DFT results

Crystal, Space group, Theory, Result
Sr2Cu3, No. 166, r2SCAN, net magnetization 0.00 μ_B/atom
CsH4, No. 176, r2SCAN, ΔE_f -0.08 eV atom⁻¹